Calculated properties

Within PBE, the (11-20) surface of Nb₃VC₂ (niobium vanadium carbide) (P3m1, No. 156) (4.6 Å thick film) is found to have an average nearest-neighbor distance of 2.057 Å, a distance between the top and bottom atomic planes of the slab of 3.026 Å and a shortest interatomic distance of 1.962 Å.
The (11-20) surface of NaSnP (sodium tin phosphide) (P6₃mc, No. 186) (9.8 Å thick film) was studied in r2SCAN, where its average nearest-neighbor distance equals 2.664 Å, its distance between the top and bottom atomic planes of the slab equals 8.007 Å and its shortest interatomic distance equals 2.465 Å.
An isolated sheet of BiSbSe₃ was studied in PBE, where its average nearest-neighbor distance equals 2.816 Å, its distance between the outermost atomic planes equals 6.988 Å, its a equals 4.115 Å, its b-axis length equals 7.176 Å and its average bond length from Se to its 3 closest atoms equals 2.904 Å.
a (001)-oriented CoPdGeSi surface (P2₁, No. 4) (9.4 Å thick film) was studied in PBEsol, where its average nearest-neighbor distance equals 2.348 Å, its distance between the top and bottom atomic planes of the slab equals 8.585 Å and its shortest interatomic distance equals 2.296 Å.
The (110) surface of YScInN₃ (yttrium scandium indium nitride) (I4mm, No. 107) (4.7 Å thick film) was studied in PBEsol, where its average nearest-neighbor distance equals 2.205 Å, its distance between the top and bottom atomic planes of the slab equals 2.430 Å and its shortest interatomic distance equals 2.078 Å.
Within r2SCAN, the (11-20) surface of InGa₃AlP₅ (indium gallium aluminum phosphide) (R3m, No. 160) (7.8 Å thick film) is found to have an average nearest-neighbor distance of 2.350 Å, a distance between the top and bottom atomic planes of the slab of 6.832 Å and a shortest interatomic distance of 2.313 Å.
a (110)-oriented D03 trimanganese silicide surface (7.9 Å thick film) was studied in PBEsol, where its average nearest-neighbor distance equals 2.383 Å, its distance between the top and bottom atomic planes of the slab equals 6.050 Å and its shortest interatomic distance equals 2.353 Å.
A (110) surface slab of intermetallic AlCu (≈8 Å thick, Al → Ni substitution at the outermost Al sites) was studied in PBEsol, where its average nearest-neighbor distance equals 2.415 Å, its distance between the outermost atomic planes equals 5.622 Å and its minimum distance d_min from a substitution site to any atom in the rest of the slab equals 2.421 Å.
The (100) surface of CaFe2PAs (I4mm) (7.7 Å film) was studied in PBEsol, where its average nearest-neighbor distance equals 2.336 Å, its distance between the top and bottom atomic planes of the slab equals 6.116 Å and its shortest interatomic distance equals 2.111 Å.
The (101) surface of CuAl2-type CrSb2 (I4/mcm) (6.5 Å film) was studied in PBE, where its average nearest-neighbor distance equals 2.750 Å, its distance between the top and bottom atomic planes of the slab equals 4.973 Å and its shortest interatomic distance equals 2.747 Å.
Within PBE+D3(BJ), an isolated sheet of ordered InSe₀.₅S₀.₅ (P-3m1, No. 164) (3L) is found to have an average nearest-neighbor distance of 2.596 Å, a distance between the outermost atomic planes of 21.71 Å and a mean interlayer d-spacing of 8.220 Å.
a (010)-oriented zirconium diphosphide surface (Pnma, No. 62) (3.5 Å thick film) was studied in PBEsol, where its average nearest-neighbor distance equals 2.330 Å, its distance between the top and bottom atomic planes of the slab equals 2.055 Å and its shortest interatomic distance equals 2.212 Å.